Relaxed structures from a DFT study of one impact of a neutral 50 eV Ar atom on bare MgO(100); incident along the normal, aimed at a point 0.1 Å from the highest atom, on a line that passes 0.09 Å from O at the top and 0.10 Å from Mg 2.1 Å below the top

They can include metastable forms, forms that only their symmetry keeps from distorting, and reference structures, such as a clean host or a free molecule. Many lattices were held, and may come from another functional. Learned potentials proposed many of the starting structures, and made any amorphous part.

A slab after an impact (96 Mg and 96 O atoms), relaxed in PBEsol with the first 32 atoms held:
192
Lattice="11.8655 0 0 0 11.8655 0 0 0 24.5" pbc="T T F"
O 1.464 1.476 2
O 4.431 1.476 2
O 7.397 1.476 2
O 10.364 1.476 2
Mg 2.948 2.96 2.04
Mg 5.915 2.96 2.04
Mg 8.881 2.96 2.04
Mg 11.847 2.96 2.04
O 1.464 4.442 2
O 4.431 4.442 2
O 7.397 4.442 2
O 10.364 4.442 2
Mg 2.948 5.926 2.04
Mg 5.915 5.926 2.04
Mg 8.881 5.926 2.04
Mg 11.847 5.926 2.04
O 1.464 7.408 2
O 4.431 7.408 2
O 7.397 7.408 2
O 10.364 7.408 2
Mg 2.948 8.892 2.04
Mg 5.915 8.892 2.04
Mg 8.881 8.892 2.04
Mg 11.847 8.892 2.04
O 1.464 10.375 2
O 4.431 10.375 2
O 7.397 10.375 2
O 10.364 10.375 2
Mg 2.948 11.859 2.04
Mg 5.915 11.859 2.04
Mg 8.881 11.859 2.04
Mg 11.847 11.859 2.04
Mg 1.465 1.477 4.124
Mg 4.431 1.477 4.124
Mg 7.397 1.477 4.124
Mg 10.364 1.477 4.124
O 2.948 2.96 4.128
O 5.915 2.96 4.131
O 8.881 2.96 4.131
O 11.847 2.96 4.13
Mg 1.465 4.444 4.122
Mg 4.431 4.443 4.123
Mg 7.398 4.444 4.126
Mg 10.364 4.444 4.128
O 2.948 5.926 4.129
O 5.914 5.926 4.131
O 8.881 5.926 4.132
O 11.847 5.926 4.131
Mg 1.464 7.41 4.124
Mg 4.432 7.41 4.123
Mg 7.398 7.409 4.129
Mg 10.363 7.409 4.129
O 2.947 8.893 4.129
O 5.914 8.893 4.13
O 8.881 8.892 4.131
O 11.847 8.892 4.13
Mg 1.464 10.376 4.124
Mg 4.431 10.376 4.123
Mg 7.397 10.376 4.124
Mg 10.364 10.376 4.124
O 2.948 11.859 4.13
O 5.914 11.859 4.13
O 8.881 11.859 4.129
O 11.848 11.859 4.129
O 1.463 1.477 6.243
O 4.429 1.476 6.244
O 7.396 1.476 6.245
O 10.363 1.476 6.243
Mg 2.947 2.96 6.243
Mg 5.912 2.96 6.243
Mg 8.88 2.959 6.245
Mg 11.847 2.96 6.243
O 1.464 4.442 6.241
O 4.428 4.442 6.243
O 7.395 4.442 6.248
Mg 2.947 5.926 6.241
Mg 5.911 5.925 6.244
Mg 8.88 5.925 6.249
Mg 11.848 5.926 6.246
O 1.464 7.41 6.243
O 4.428 7.409 6.242
O 7.394 7.409 6.248
Mg 2.947 8.893 6.241
Mg 5.911 8.893 6.244
Mg 8.88 8.895 6.245
Mg 11.847 8.894 6.244
O 1.463 10.376 6.243
O 4.429 10.375 6.243
O 7.395 10.376 6.242
O 10.363 10.376 6.242
Mg 2.947 11.86 6.241
Mg 5.913 11.859 6.243
Mg 8.88 11.86 6.243
Mg 11.847 11.86 6.243
O 10.362 4.442 6.25
O 10.363 7.41 6.251
Mg 1.464 1.477 8.372
Mg 4.429 1.476 8.371
Mg 7.396 1.475 8.368
Mg 10.364 1.476 8.37
O 2.945 2.96 8.373
O 5.911 2.958 8.373
O 8.879 2.957 8.371
O 11.847 2.96 8.373
Mg 1.464 4.442 8.37
Mg 4.428 4.442 8.372
Mg 7.393 4.441 8.369
Mg 10.363 4.442 8.37
O 2.946 5.926 8.373
O 5.911 5.925 8.371
O 8.877 5.926 8.369
O 11.849 5.926 8.37
Mg 1.464 7.41 8.369
Mg 4.428 7.409 8.371
Mg 7.393 7.409 8.368
Mg 10.362 7.411 8.367
O 2.947 8.894 8.372
O 5.911 8.893 8.371
O 8.878 8.895 8.369
O 11.847 8.895 8.371
Mg 1.464 10.377 8.369
Mg 4.428 10.376 8.37
Mg 7.396 10.376 8.37
Mg 10.363 10.377 8.37
O 2.947 11.859 8.372
O 5.912 11.858 8.372
O 8.88 11.858 8.371
O 11.847 11.86 8.371
O 1.462 1.477 10.499
O 4.428 1.476 10.499
O 7.395 1.474 10.496
O 10.362 1.478 10.497
Mg 2.945 2.961 10.508
Mg 5.912 2.957 10.504
Mg 8.878 2.958 10.502
Mg 11.846 2.962 10.506
O 1.462 4.444 10.499
O 4.427 4.442 10.5
O 7.394 4.441 10.49
O 10.36 4.445 10.485
Mg 2.945 5.926 10.507
Mg 5.914 5.925 10.507
Mg 8.875 5.924 10.497
Mg 11.847 5.929 10.5
O 1.463 7.411 10.497
O 4.428 7.408 10.497
O 7.395 7.411 10.485
O 10.362 7.413 10.481
Mg 2.947 8.894 10.507
Mg 5.911 8.895 10.502
Mg 8.88 8.897 10.497
Mg 11.849 8.896 10.501
O 1.464 10.377 10.498
O 4.43 10.376 10.499
O 7.396 10.376 10.495
O 10.363 10.378 10.493
Mg 2.947 11.86 10.507
Mg 5.913 11.859 10.508
Mg 8.879 11.861 10.507
Mg 11.847 11.861 10.507
Mg 1.463 1.48 12.602
Mg 4.429 1.479 12.602
Mg 7.395 1.477 12.6
Mg 10.362 1.482 12.601
O 2.945 2.961 12.647
O 5.912 2.962 12.644
O 8.878 2.965 12.64
O 11.844 2.963 12.643
Mg 1.461 4.445 12.603
Mg 4.429 4.444 12.596
Mg 7.395 4.443 12.594
Mg 10.36 4.451 12.583
O 2.945 5.929 12.648
O 5.917 5.928 12.639
O 8.876 5.929 12.629
O 11.841 5.929 12.638
Mg 1.461 7.412 12.601
Mg 4.429 7.411 12.6
Mg 7.395 7.411 12.583
Mg 10.36 7.412 12.58
O 2.948 8.895 12.648
O 5.915 8.891 12.644
O 8.884 8.894 12.637
O 11.846 8.895 12.643
Mg 1.464 10.379 12.602
Mg 4.432 10.38 12.603
Mg 7.403 10.373 12.598
Mg 10.364 10.377 12.6
O 2.947 11.861 12.647
O 5.912 11.862 12.646
O 8.88 11.861 12.646
O 11.845 11.861 12.646
